First-principles data

optB88-vdW on rev-vdW-DF2 geometries predicts that an ordered monolayer of the phosphonic acid C12H24F3O3P (R-PO(OH)2 → RPO3H* + ½ H2, R = 12,12,12-trifluorododecyl) on clean Ni(111) (3.21 molecules per nm², 1 per cell) (remark: not checked against measurements; uncertain by about 0.2 μB) has a change in spin moment of the ferromagnetic slab upon adsorption of 0.1 μB per molecule.

r2SCAN+rVV10 on rev-vdW-DF2 geometries gives an ordered monolayer of the phosphonic acid C18H39O3P (R-PO(OH)2 → RPO3* + H2, R = octadecyl) on clean Co(0001) (3.17 molecules per nm², 1 per cell) (remark: not checked against measurements; uncertain by about 0.2 μB) a change in spin moment of the ferromagnetic slab upon adsorption of 0.9 μB per molecule.